Simulation summary

At the PET-MAD-S 1.6+D3(BJ) (machine-learned potential) level, AsF3 (space group Pna21) (at 4.5 GPa) (remark: without LO-TO splitting) shows a top zone-centre optical mode of 682 1/cm.
According to r²SCAN, A15 Nb$_3$Ge (+1.5% strain along the [110] axis, no transverse cell relaxation) has a DOS within ~0.2 eV of E$_F$ of 1.296 states/eV per atom, a strain energy of 1.786 meV atom⁻¹ and an applied uniaxial stress (σ > 0 for tension) of 3.317 GPa.